DFT results

Y2CuAs2 (P63/mmc) by r2SCAN meta-GGA → mean interband ε″ (800–2500 nm) 6.2
CuNiScSi2 (I-4m2, No. 119) by r2SCAN meta-GGA → mean interband ε″ (800–2500 nm) 25
Ni4P4Sc3 (Immm, No. 71) by r2SCAN meta-GGA → mean interband ε″ (800–2500 nm) 22
AlAu8Cu2 (C2/m, No. 12) by r2SCAN meta-GGA → mean interband ε″ (800–2500 nm) 32
CDy5Ge3 (P6_3/mcm, No. 193) by r2SCAN meta-GGA → mean interband ε″ (800–2500 nm) 22
CHf2P (R-3m, No. 166) by r2SCAN meta-GGA → mean interband ε″ (800–2500 nm) 7.3
In2Nb2Rh3 (R-3m, No. 166) by r2SCAN meta-GGA → mean interband ε″ (800–2500 nm) 33
B2HfRu5Zr2 (P4/mbm, No. 127) by r2SCAN meta-GGA → mean interband ε″ (800–2500 nm) 26
CrMn4Ta5 (P4/mmm, No. 123) by r2SCAN meta-GGA → mean interband ε″ (800–2500 nm) 20
Ni3SiTi2 (P6_3/mmc, No. 194) by r2SCAN meta-GGA → mean interband ε″ (800–2500 nm) 47
SrZn3In (I4mm) by r2SCAN meta-GGA → mean interband ε″ (800–2500 nm) 28
Ag2AlPd8 (C2/m, No. 12) by r2SCAN meta-GGA → mean interband ε″ (800–2500 nm) 47
Ag5Au6Ga (Immm, No. 71) by r2SCAN meta-GGA → mean interband ε″ (800–2500 nm) 25
AsHfOs (P-62m, No. 189) by r2SCAN meta-GGA → mean interband ε″ (800–2500 nm) 27
ZrNi (Pnma) by r2SCAN meta-GGA → mean interband ε″ (800–2500 nm) 42
CeLaRu2Sn2 (Cm, No. 8) by r2SCAN meta-GGA → mean interband ε″ (800–2500 nm) 29
In2LaY (P4/mmm, No. 123) by r2SCAN meta-GGA → mean interband ε″ (800–2500 nm) 35
WPd6Pt2 (C2/m) by r2SCAN meta-GGA → mean interband ε″ (800–2500 nm) 70
Ni8Sc3Zn (R3m, No. 160) by r2SCAN meta-GGA → mean interband ε″ (800–2500 nm) 53
Ag5Cu2Pd5 (C2/m, No. 12) by r2SCAN meta-GGA → mean interband ε″ (800–2500 nm) 21
CoLa2 (C2/m, No. 12) by r2SCAN meta-GGA → mean interband ε″ (800–2500 nm) 40
Ga4Hf2Zr (I4/mmm, No. 139) by r2SCAN meta-GGA → mean interband ε″ (800–2500 nm) 19
GePt5 (P-1, No. 2) by r2SCAN meta-GGA → mean interband ε″ (800–2500 nm) 49
ordered Ba0.5Sr0.5Si (Amm2, No. 38) by r2SCAN meta-GGA → mean interband ε″ (800–2500 nm) 10